DFT results

## MgCaSrH6 (P3m1, No. 156), 1 + 1 superlattice
PET-OMat-S (machine-learned potential) results
shear modulus (Hill average): 32.74 GPa
Young's modulus (Hill average): 79.91 GPa
highest zone-centre vibration of the computed cell: 1325 cm⁻¹
Poisson's ratio (Hill average): 0.220
longitudinal speed of sound in a polycrystal: 5.956 km/s
transverse speed of sound in a polycrystal: 3.567 km/s